ZnMn2O4 (space group Imma), -0.5% biaxial strain in the (001) plane by DFT (LDA) -> total magnetic moment per atom 0.29 μB per atom
tetragonal NiCu2Zn (space group P4/mmm, no. 123), at p = 6 GPa by DFT (PBEsol) -> DOS near EF (about ±0.2 eV) 0.271 states/eV per atom, mean Fermi speed 6.487 10⁵ m/s, isotropically averaged Drude plasma energy 6.009 eV, Drude plasma frequency for light polarized in the basal plane 6.623 eV, ħω_p,c 4.537 eV, ρ × λ (directional average) 11.04 10⁻¹⁶ Ω m²
Li2H2SeO5 (space group P21), -1.6% uniaxial strain along [001] by DFT (PBE) -> calculated minimum direct band gap 4.159 eV
SnPtS2Se2 (space group P2/m) by r²SCAN+rVV10 (remark: doubtful: it includes the strain energy of another functional's geometry) -> ΔHf -0.52 eV atom⁻¹
BaTi2HfO6 (space group R32) by DFT (PBE) -> ΔHf -2.83 eV atom⁻¹
tetragonal Pb2TaSnO6 (space group P4/mmm, no. 123) by MACE-MPA-0 (machine-learned potential) -> compression modulus 81 GPa
monoclinic ordered Ge0.25Si0.75O2 (space group C2/m, no. 12) by DFT (r2SCAN) (remark: doubtful: it includes the strain energy of another functional's geometry) -> ΔHf -2.63 eV atom⁻¹
tetragonal Sr2ZrTiO6 (space group P4/mbm, no. 127) by DFT (PBE) (remark: doubtful) -> me* 0.69 mₑ
B2 ScPt by PET-OMAD-S (machine-learned potential) -> Hill-averaged shear modulus GH 40.79 GPa, modulus of elasticity (Hill average) 111.3 GPa, elastic modulus C11 168.4 GPa, elastic modulus C12 121.6 GPa, elastic modulus C44 59.24 GPa, Voigt-Reuss-Hill Poisson ratio ν_VRH 0.365
monoclinic NiCu3 (space group C2/m, no. 12) by DFT (PBEsol) -> ΔHf 0.01 eV atom⁻¹
orthorhombic SnSi2O6 (space group C222, no. 21) by MACE-MPA-0 (machine-learned potential) -> volume 16.5 Å³ per atom
rhombohedral chromium orthoborate (space group R-3c, no. 167) by hybrid DFT (HSE06) -> maximum local spin moment 2.932 μ_B